With rVV10, we obtain for NaCl-type InTe a density of states within about 0.2 eV of the Fermi energy of 0.520 states/eV per atom.

Calculations on hexagonal LaPd₃Pt₂ (space group P6/mmm) with GGA-PBE yield a density of states within about 0.4 eV of the Fermi energy of 0.720 states/eV per atom.